| crystal | symmetry | method | result |
|---|---|---|---|
| RbAg$_{2}$F$_{7}$ | C2/c | r2SCAN | formation energy per atom -1.62 eV per atom |
| Ni2InSbO6 | R3 | HSE06 | calculated direct gap E$_{g}$^dir 3.00 eV; calculated band gap including spin-orbit coupling 2.95 eV |